According to r2SCAN on r2SCAN+rVV10 geometries, a C atom (in C11H24N3Zr; bonded to H, 2 C and Zr; one of 5 alike) of reacted ZrCp(NMe2)3 (turned into C11H24N3Zr (with H from the slab, on Ga and O)) on amorphous InGaZnO4 with 6.9 OH per nm² (coverage 0.86 per nm²) (remark: one small patch, and a learned potential made the glass; the surface is metastable, as it has a lower form; other products may be lower) has a ground-state q_Bader(C) of -0.23 e, a net Bader charge of the core-ionized carbon atom, core-hole charge included of -1.29 e, a core-hole-induced increase in the adsorbate's Bader electron count (overestimates CT) of 0.12 and a difference between the highest and lowest initial-state C 1s shifts of like atoms of 0.27 eV.
At the r2SCAN on r2SCAN+rVV10 geometries level, a C atom (in C7H5CoO2; bonded to O and Co, and to Si of the surface) of reacted CoCp(CO)2 (inserted into a surface Si-Si bond) on Si(100)-(2×1), with one F on each dimer atom (coverage 0.85 per nm²) (remark: other products may be lower) shows a ground-state q_Bader(C) of -0.33 e, a net Bader charge of the core-ionized carbon atom, core-hole charge included of -0.71 e and a core-hole-induced increase in the adsorbate's Bader electron count (overestimates CT) of 0.36.
At the r2SCAN on r2SCAN+rVV10 geometries level, a C atom (bonded to 2 H, O and C) of intact adsorbed EtOH on clean GaAs(110) slab (θ = 0.74 nm⁻²) shows a ground-state q_Bader(C) of 0.45 e.
According to r2SCAN on r2SCAN+rVV10 geometries, a C atom (bonded to 3 C) of intact adsorbed benzaldehyde on 0.5 ML O(3-fold hollow)/Mo(110)-(2×1) (θ = 0.89 nm⁻²) has a ground-state q_Bader(C) of -0.07 e, a net Bader charge of the core-ionized carbon atom, core-hole charge included of -1.24 e and a core-hole-induced increase in the adsorbate's Bader electron count (overestimates CT) of 0.59.
According to r2SCAN on r2SCAN+rVV10 geometries, a C atom (in C10H14IrO4; bonded to H and 2 C; one of 2 alike) of the adsorbed product of the step N-H* + Ir(acac)3 → N-Ir(acac)2* + Hacac on β-Si3N4(0001) surface with 6.0 NH2 and 6.0 NH groups per nm² (θ = 0.67 nm⁻²) (remark: the product may have lower forms) has a ground-state q_Bader(C) of 0.07 e and a difference between the highest and lowest initial-state C 1s shifts of like atoms of 0.12 eV.
At the r2SCAN meta-GGA level, C trapped at a vacancy of Cu in CuAl2 (I4/mcm) (C next to 5 Al) shows a q_Bader(C) of -2.95 e and a volume of the C atom's Bader basin of 19.1 Å^3.
At the r2SCAN on r2SCAN+rVV10 geometries level, a C atom (bonded to 3 H and N; one of 6 alike) of intact adsorbed ZrCp(NMe2)3 on hydroxylated monoclinic HfO2(-111) surface (2.3 terminal OH/nm², 2.3 bridging OH/nm²) (θ = 0.76 nm⁻²) shows a ground-state q_Bader(C) of 0.37 e, a net Bader charge of the core-ionized carbon atom, core-hole charge included of -0.72 e, a core-hole-induced increase in the adsorbate's Bader electron count (overestimates CT) of 0.09 and a difference between the highest and lowest initial-state C 1s shifts of like atoms of 0.65 eV.
According to r2SCAN meta-GGA, an Y_Si center in 4H-SiC (4H polytype, charge -1, on the Si site with 4 C at 1.88 to 1.89 Å, atom: C with 3 Si at 1.81 to 1.82 Å and 1 Y at 2.22 Å, 2.2 Å from the defect) has a C Bader charge q (ground state) of -2.67 e and a Δq_Bader(C) relative to the pristine bulk of 0.06 e.
At the r2SCAN on r2SCAN+rVV10 geometries level, a C atom (in C8H10O2Ru; bonded to 2 H, C and Ru; one of 2 alike) of the adsorbed product of the step Ru(dmbd)(CO)3 → Ru(dmbd)(CO)2* + CO* (dmbd = 2,3-dimethylbutadiene) on clean Co(0001) (θ = 1.19 nm⁻²) (remark: the product may have lower forms) shows a ground-state q_Bader(C) of -0.17 e, a net Bader charge of the core-ionized carbon atom, core-hole charge included of -1.21 e and a core-hole-induced increase in the adsorbate's Bader electron count (overestimates CT) of 0.83.
At the r2SCAN on r2SCAN+rVV10 geometries level, a C atom (bonded to 2 H and 2 C; one of 2 alike) of intact adsorbed trimethyl(pyrrolidino)silane on amorphous Al2O3 surface at a coverage of 7.2 OH per nm² (θ = 0.90 nm⁻²) (remark: one small patch, and a learned potential made the glass; the surface is metastable, as it has a lower form; a bond of the surface opens) shows a ground-state q_Bader(C) of 0.01 e, a net Bader charge of the core-ionized carbon atom, core-hole charge included of -1.07 e and a core-hole-induced increase in the adsorbate's Bader electron count (overestimates CT) of 0.08.
At the r2SCAN on r2SCAN+rVV10 geometries level, a C atom (bonded to 3 H and Si; C-Si 1.89 Å) of intact adsorbed SiHMe3 on clean Ru(0001) (θ = 0.99 nm⁻²) (remark: at best metastable, as a reacted form is lower) shows a ground-state q_Bader(C) of -0.75 e, a net Bader charge of the core-ionized carbon atom, core-hole charge included of -1.47 e and a core-hole-induced increase in the adsorbate's Bader electron count (overestimates CT) of 0.37.
At the r2SCAN on r2SCAN+rVV10 geometries level, a C atom (in C4F4; bonded to 2 F and C, and to O of the surface) of reacted hexafluorobutadiene (split into C4F4 (on O and Zr) and 2 × F (on Zr)) on bare (-111) surface of monoclinic ZrO2 (θ = 0.75 nm⁻²) (remark: other products may be lower) shows a ground-state q_Bader(C) of 1.64 e, a net Bader charge of the core-ionized carbon atom, core-hole charge included of 0.59 e and a core-hole-induced increase in the adsorbate's Bader electron count (overestimates CT) of 0.82.
According to r2SCAN on r2SCAN+rVV10 geometries, a C atom (in C4F6; bonded to 2 F and C, and to O of the surface) of reacted hexafluorobutadiene (inserted into a surface Si-O bond) on dried amorphous SiO2 surface with strained, exposed Si and a free OH density of 1.4 nm⁻² (θ = 0.69 nm⁻²) (remark: one small patch, and a learned potential made the glass; the surface is metastable, as it has a lower form; other products may be lower) has a ground-state q_Bader(C) of 1.84 e, a net Bader charge of the core-ionized carbon atom, core-hole charge included of 0.80 e and a core-hole-induced increase in the adsorbate's Bader electron count (overestimates CT) of 0.71.
At the r2SCAN on r2SCAN+rVV10 geometries level, a C atom (in C6H6N; bonded to N and 2 C) of the adsorbed product of the step OH* + aniline → NHPh* + H2O on hydroxylated (001) surface of anatase TiO2 with 4.7 terminal OH groups per nm² (θ = 0.78 nm⁻²) (remark: the real surface's full reconstruction is left out; the product may have lower forms) shows a ground-state q_Bader(C) of 0.44 e, a net Bader charge of the core-ionized carbon atom, core-hole charge included of -0.82 e and a core-hole-induced increase in the adsorbate's Bader electron count (overestimates CT) of 0.23.
According to r2SCAN meta-GGA, C on N's site at the I2 stacking fault on (0001) in InN (P63mc) (charge -1) has a carbon Bader net charge at the nearest site to the fault plane of -1.48 e, a nearest-neighbour distance of C at the site closest to the fault plane of 2.152 angstrom, a Bader charge on C in the bulk-like region far from the fault of -1.51 e and a nearest-neighbor distance of C far from the fault of 2.148 angstrom.
At the r2SCAN on r2SCAN+rVV10 geometries level, a C atom (bonded to 3 H and Ga) of intact adsorbed GaMe on clean Cu(111) (θ = 1.14 nm⁻²) (remark: the hole is probably overscreened in this small cell) shows a net Bader charge of the core-ionized carbon atom, core-hole charge included of -1.21 e and a core-hole-induced increase in the adsorbate's Bader electron count (overestimates CT) of 0.77.
According to r2SCAN on r2SCAN+rVV10 geometries, a C atom (bonded to 2 H and 2 C) of gaseous 1-isopropylcyclopentadiene (iPrCpH) (isolated molecule) has a ground-state q_Bader(C) of -0.06 e and a net Bader charge of the core-ionized carbon atom, core-hole charge included of -1.15 e.
At the r2SCAN on r2SCAN+rVV10 geometries level, a C atom (in C14H17Ru; bonded to H and C, and to 2 Ir of the surface) of reacted Ru(EtCp)2 (split into C14H17Ru (on Ir) and H (on Ir)) on clean Ir(111) (θ = 0.98 nm⁻²) (remark: other products may be lower) shows a ground-state q_Bader(C) of -0.21 e, a net Bader charge of the core-ionized carbon atom, core-hole charge included of -1.03 e and a core-hole-induced increase in the adsorbate's Bader electron count (overestimates CT) of 1.11.
According to r2SCAN on r2SCAN+rVV10 geometries, a C atom (bonded to 3 H and C; one of 3 alike) of gaseous triethoxoantimony (Sb(OEt)3) (gas phase, single molecule) has a ground-state q_Bader(C) of 0.01 e, a net Bader charge of the core-ionized carbon atom, core-hole charge included of -1.08 e and a difference between the highest and lowest initial-state C 1s shifts of like atoms of 0.26 eV.
According to r2SCAN on r2SCAN+rVV10 geometries, a C atom (in a molecule with no bond to the surface; bonded to H, 2 C and Ru; one of 8 alike) of intact adsorbed Ru(EtCp)2 on clean NiAl(110) slab (θ = 1.08 nm⁻²) has a ground-state q_Bader(C) of -0.12 e and a difference between the highest and lowest initial-state C 1s shifts of like atoms of 0.16 eV.
At the r2SCAN on r2SCAN+rVV10 geometries level, a C atom (in C5H9N2, which has no bond to the surface; bonded to H and 2 N) of reacted 1,3-dimethylimidazol-2-ylidene (turned into C5H9N2 (with H from the slab, with no bond to the surface)) on TiN(111), with a full layer of O in the places of the next N, and H on one O in three (coverage 1.08 per nm²) (remark: an idealized termination; other products may be lower; a charge-transfer final state, so the main line may lie higher) shows a net Bader charge of the core-ionized carbon atom, core-hole charge included of -0.28 e and a core-hole-induced increase in the adsorbate's Bader electron count (overestimates CT) of 1.06.
According to r2SCAN on r2SCAN+rVV10 geometries, a C atom (bonded to O and 2 C; one of 4 alike) of gaseous bis(acetylacetonato)tin (Sn(acac)2) (gas phase, single molecule) has a ground-state q_Bader(C) of 0.80 e, a net Bader charge of the core-ionized carbon atom, core-hole charge included of -0.32 e and a difference between the highest and lowest initial-state C 1s shifts of like atoms of 0.11 eV.
According to r2SCAN on r2SCAN+rVV10 geometries, a C atom (bonded to 3 H and C; one of 2 alike) of intact adsorbed AlMe2(OiPr) on clean Si-Co-Si trilayer-terminated CoSi2(111) (θ = 0.91 nm⁻²) (remark: at best metastable, as a reacted form is lower) has a ground-state q_Bader(C) of 0.08 e, a net Bader charge of the core-ionized carbon atom, core-hole charge included of -1.09 e and a core-hole-induced increase in the adsorbate's Bader electron count (overestimates CT) of 0.31.
At the r2SCAN on r2SCAN+rVV10 geometries level, a C atom (bonded to 2 C and N) of intact adsorbed aniline on clean AlN(10-10) slab (θ = 1.08 nm⁻²) shows a ground-state q_Bader(C) of 0.22 e.
According to r2SCAN on r2SCAN+rVV10 geometries, a C atom (in CO; bonded to O, and to 3 W of the surface) of reacted Mo(CO)6 (split into C5MoO5 (on W) and CO (on W)) on clean W(110) (θ = 0.88 nm⁻²) (remark: other products may be lower) has a ground-state q_Bader(C) of 0.47 e, a net Bader charge of the core-ionized carbon atom, core-hole charge included of -0.17 e and a core-hole-induced increase in the adsorbate's Bader electron count (overestimates CT) of 1.09.
According to r2SCAN on r2SCAN+rVV10 geometries, a C atom (in CH3; bonded to 3 H, and to 2 Rh of the surface) of reacted AlMe2Cl (split into CH3AlCl (on Rh) and CH3 (on Rh)) on clean Rh(111) (θ = 1.01 nm⁻²) (remark: other products may be lower) has a ground-state q_Bader(C) of -0.34 e, a net Bader charge of the core-ionized carbon atom, core-hole charge included of -1.10 e and a core-hole-induced increase in the adsorbate's Bader electron count (overestimates CT) of 0.75.